Simulation summary

Calculations on a full inhibitor layer of trimethoxy(propyl)silane (bound by Si(nPr)(OMe)3 + H* → SiC5H13O2* + CH4O) on hydroxylated m-ZrO2(-111) with 4.5 bridging OH/nm² (1.33 nm² surface unit cell, packing density 2.3 molecules/nm²) with optB88-vdW//r2SCAN+rVV10 (remark: r2SCAN+rVV10 missed its lab check on layers' densities and losses; sensitive to the site) yield an average reaction energy per molecule of -1.77 eV and an energy change on re-adsorption of the most loosely bound inhibitor molecule of -1.96 eV. With DFT (LDA), we obtain for HfO2:V,N (P21/c monoclinic) with 3.12% cation-site V and 1.56% anion-site N (cell and ions relaxed to zero stress, single Hf31VO63N SQS cell) (remark: not checked against measurements) a pseudocubic short-axis length of 5.044 Å, an intermediate pseudocubic lattice parameter of 5.132 Å and a longest pseudocubic axis of 5.209 Å. With ωB97M-V/SMD//B3LYP-D4, we obtain for the aqueous cleavage of the Ga-As bond of Ga(OH)2(H2O)-AsH2 (a cluster model of GaAs) by OH⁻ (1 further explicit water, etchant at 1 mol/L, hydrolysis) (remark: this method missed its lab check; the metal has fewer neighbors than in many solids, so may react far more easily than its film; the metal may hold too few waters; with so few waters the separated reactants lie too high, so the etchant seems too reactive; ωB97M-V's barriers on metals are below measured ones) a Gibbs free energy of activation ΔG‡ at 25 °C for the greatest climb from the reactants or any previously reached minimum of 89.3 kJ/mol and a log10 of the pseudo-first-order Eyring rate constant per bond in s⁻¹ at 25 °C and 1 mol/L etchant of -2.8. With HSE06 ΔSCF on r2SCAN geometries, we obtain for C on O's site next to N on O's site in α-Al2O3 [R-3c] (charge -1, atom: C with 1 N at 1.85 Å and 4 Al at 1.90 to 2.08 Å, part of the defect) (remark: such values missed their lab check) a ΔE_B(C 1s) relative to C_Al (q = +1) of -10.96 eV.